Calculated properties

[PBE+D4] (100) orthorhombic Zn₂HgS₂Se surface (Imm2, no. 44), 7.9 Å thick: ionization energy = 5.7 eV
[GGA-PBE] InGa2P2As (Imm2), (100) surface, 6.1 Å film: theoretical smallest direct gap = 0.974 eV